First-principles data

RhCp(CO)2 adsorbed on Rh(211) precovered with 7.9 NH per nm² (A = 1.78 nm²) was studied in rev-vdW-DF2 (remark: an adsorbate's ring lies on the surface, and has nearly left its metal), where its internal C-O bond length of the adsorbate equals 1.19 Å.